First-principles data

[r2SCAN+D3(BJ)] AlBr2I (C2/m, no. 12) (remark: doubtful): mh* (harmonic average over directions) = 1.556 m₀